DFT results

At the DFT-r2SCAN level, ThZnGe in P63/mmc shows a r2SCAN electron-phonon resistivity at 300 K in the lowest-resistivity direction of 20.76 μΩ cm, a resistivity ratio of the least conductive to the most conductive direction at the r2SCAN level of 1.66, a ρph(77 K) from Ziman's formula with r2SCAN of 4.66 μΩ cm, a temperature coefficient of the phonon-limited resistivity at 300 K in r2SCAN of 0.349 % per K, a τ_Drude (300 K, r2SCAN) of 26.1 fs and a r2SCAN plasma frequency of 2.80 eV.
According to DFT-r2SCAN, BaCo2In6Ga3 in P6/mmm has a r2SCAN electron-phonon resistivity at 300 K in the lowest-resistivity direction of 15.28 μΩ cm, a resistivity ratio of the least conductive to the most conductive direction at the r2SCAN level of 1.45, a ρph(77 K) from Ziman's formula with r2SCAN of 3.50 μΩ cm, a temperature coefficient of the phonon-limited resistivity at 300 K in r2SCAN of 0.353 % per K, a τ_Drude (300 K, r2SCAN) of 27.4 fs and a r2SCAN plasma frequency of 3.04 eV.
At the DFT-r2SCAN level, Hf2AlC MAX phase in P63/mmc shows a r2SCAN electron-phonon resistivity at 300 K in the lowest-resistivity direction of 11.97 μΩ cm, a resistivity ratio of the least conductive to the most conductive direction at the r2SCAN level of 3.56, a ρph(77 K) from Ziman's formula with r2SCAN of 2.13 μΩ cm, a temperature coefficient of the phonon-limited resistivity at 300 K in r2SCAN of 0.388 % per K, a τ_Drude(300 K) of 16.8 fs and a r2SCAN plasma frequency of 4.30 eV.
At the DFT-r2SCAN level, θ-copper dialuminide shows a r2SCAN electron-phonon resistivity at 300 K in the lowest-resistivity direction of 5.42 μΩ cm, a resistivity ratio of the least conductive to the most conductive direction at the r2SCAN level of 1.04, a ρph(77 K) from Ziman's formula with r2SCAN of 0.68 μΩ cm, a temperature coefficient of the phonon-limited resistivity at 300 K in r2SCAN of 0.382 % per K, a τ_Drude (300 K, r2SCAN) of 11.5 fs and a r2SCAN plasma frequency of 8.72 eV.